DFT-r2SCAN predicts that a (100) slab of Au$_{2}$In$_{2}$Bi (Cmc2$_{1}$, no. 36) (6.4 Å slab) (remark: doubtful) has an electronic DOS in a window of about ±0.2 eV centered on the Fermi energy of 0.294 states/eV per atom.

PET-OMat-S (machine-learned potential) gives a neutral Sc-on-Ru antisite defect (site 2 of 3) in Sc$_{4}$VRu$_{5}$ (P4/mmm, no. 123) (40-atom supercell, referenced to the pure elements) an E$_{form}$ of 1.23 eV.

HSEsol gives a (100) slab of Zr$_{2}$PtSi$_{2}$Ge (Pmn2$_{1}$, no. 31) (8.1 Å slab) a calculated band-gap energy of 0.00 eV.

PET-OMat-S (machine-learned potential) gives TiNbWAl (F-43m, no. 216) an E$_{form}$ of -0.17 eV atom⁻¹.

DFT-PBEsol gives the (010) surface of VMo3 (Immm) (6.5 Å film) (remark: doubtful) an electronic DOS in a window of about ±0.2 eV centered on the Fermi energy of 1.185 states/eV per atom.

rev-vdW-DF2 predicts that a (110) slab of Sr$_{2}$Ir (~8 Å thick, outermost Ir replaced by Rh) has a work function Φ of 3.05 eV.

DFT-r2SCAN predicts that the (100) surface of MoRu2Ni (Imm2) (5.4 Å film) has an electronic DOS in a window of about ±0.2 eV centered on the Fermi energy of 1.351 states/eV per atom.

DFT-PBEsol predicts that substitutional Cl on the Se site (site 1 of 2) in BeZnSe$_{2}$ (Pna2$_{1}$, no. 33) (substitution level 1/16) has a calculated largest eigenvalue gap in the neighborhood of the Fermi level of 1.397 eV and a calculated energy gap between occupied and unoccupied states of 0.000 eV.

DFT-r2SCAN gives a neutral Pd-on-Y antisite defect in Y$_{3}$PtPd$_{2}$Sn$_{3}$ (P31m, no. 157) (27-site supercell) an electronic DOS in a window of about ±0.4 eV centered on the Fermi energy of 0.461 states/eV per atom.

DFT-r2SCAN gives F substituting for N (next to 2 Hf, 2 Ti and 2 V) in Hf2Ti3VN6 (Pm) (1 in 12) a substitution energy of -0.07 eV.

PBEsol+U+D3 predicts that the (11-20) surface of Sr2CuO2Br (R-3m) (6.0 Å film) has an EA of 1.20 eV.

PET-OMat-S (machine-learned potential) gives In$_{5}$Sb$_{2}$PS$_{3}$ (Pmm2, no. 25) a mean atomic volume of 32.6 A^3/atom.

DFT-PBEsol predicts that a (100) slab of CaMgSb (I4/mmm, no. 139) (4.4 Å slab) has a valence band maximum below the vacuum level of 3.52 eV.

DFT-r2SCAN predicts that In3Ga2AsSb4 (C2) has an a of 6.293 Å, a b-axis lattice constant of 31.59 Å and a cell length c of 4.446 Å.

DFT (LDA) predicts that a (100) slab of ScAsTe (P4/nmm, no. 129) (3.9 Å slab) has a valence band maximum below the vacuum level of 5.19 eV.

vdW-DF gives substitutional Pt on the Cu site in AgCuIn$_{4}$ (Fmmm, no. 69) (substitution level 1/4) (remark: doubtful: it includes the strain energy of another functional's geometry) a substitution energy of -1.31 eV.

r2SCAN+rVV10 gives a (10-10) slab of Ca$_{2}$Cu$_{3}$ (P-3m1, no. 164) (10.6 Å slab) a surface energy per unit area of 1.20 J/m^2.

r2SCAN+D3(BJ) predicts that a (010) slab of Al$_{2}$B$_{3}$As$_{3}$Sb$_{2}$ (Imm2, no. 44) (3.7 Å slab) (remark: doubtful: the cells may differ in a second way, such as a distortion that only some of them made, so their differences needn't come from the stated change) has a work function Φ of 4.85 eV.

DFT-r2SCAN predicts that the (100) surface of Ta2VO6 (P42/mnm) (9.5 Å film) (remark: not the ground state) has a mean nearest-neighbour distance of 1.936 Å, a film thickness (nucleus to nucleus) of 9.348 Å and a shortest interatomic distance d$_{min}$ of 1.811 Å.

DFT-PBEsol predicts that a (010) slab of Mg$_{6}$S$_{5}$Se (C2/m, no. 12) (16.6 Å slab) has a valence band maximum below the vacuum level of 4.99 eV.

r2SCAN+rVV10 gives substitutional As on the Te site (site 3 of 3) in a sheet of ScSb$_{5}$Se$_{6}$Te$_{3}$ (substitution level 1/9) (remark: doubtful) a work function Φ of 5.03 eV.

BEEF-vdW predicts that substitutional O on the N site (site 2 of 3) in Hf$_{5}$TiC$_{3}$N$_{3}$ (P3m1, no. 156) (substitution level 1/9) (remark: doubtful: it includes the strain energy of another functional's geometry) has a substitution energy of -1.46 eV.

r2SCAN+D4 gives a neutral B-on-Al antisite in Mg3AlB8 (P6/mmm) (48-atom cell, from the pure elements) (remark: doubtful: it includes the strain energy of another functional's geometry) an E$_{form}$ of 3.17 eV.

DFT-r2SCAN gives a (001) slab of MnPt$_{6}$Ni$_{5}$ (P2/m, no. 10) (12.9 Å slab) a calculated band-gap energy of 0.00 eV.